Computed values

RuFeS4 (ruthenium iron sulfide) (space group P2/m, no. 10)
functional: MACE-MPA-0 (machine-learned potential)
frequency of the lowest Γ-point optical mode (negative values denote imaginary frequencies): 152.8 cm⁻¹